formula  system  functional  remark  result
bare (-111)-oriented monoclinic HfO2 surface  ordered monolayer of the thiol C8H18S (R-SH → RS* + H*, R = octyl, H* on a surface anion)  r²SCAN+rVV10 on rev-vdW-DF2 geometries  this kind of calculation missed its lab check; at one density or more, protons moved, so the layer isn't quite the equation's product  optimal packing density in terms of energy per molecule, comparing 2.29 and 4.58 2.29 molecules/nm²
bare Cu(100)  ordered monolayer of the thiol C10H5F17S (R-SH → RS* + ½ H2, R = 1H,1H,2H,2H-perfluorodecyl)  r²SCAN+rVV10 on rev-vdW-DF2 geometries  this kind of calculation missed its lab check; without the metal adatoms that real thiolates bind  coverage Γ of lowest E per molecule (tested at 2.25, 2.63 and 3.16) 2.63 molecules/nm²
α-Al2O3(0001) hydroxylated to 15.3 bridge-bonded OH per nm²  ordered monolayer of the silanetriol C2H8O3Si (O-H* + R-Si(OH)3 → O-Si(OH)2R* + H2O, R = ethyl)  rev-vdW-DF2  this kind of calculation missed its lab check; the silanes aren't cross-linked  optimal packing density in terms of energy per molecule, comparing 3.41 and 5.11 3.41 molecules/nm²